DFT results

DFT-r2SCAN gives rhombohedral HgNa₂Cs₂As₂ [R3̄m] a cell volume per atom of 38.4 A^3/atom.
DFT-r2SCAN predicts that half-Heusler SnCoTa [F4̄3m] has a cell volume per atom of 17.3 A^3/atom.